r2SCAN+D4 gives B1 Bi1 Ca3 O3 (P63/mmc, no. 194) an electron effective mass of 0.69 m_e.
MACE-MPA-0 (machine-learned potential) predicts that Zn9Li (P4/mmm) has a volume of 15.0 Å³/atom.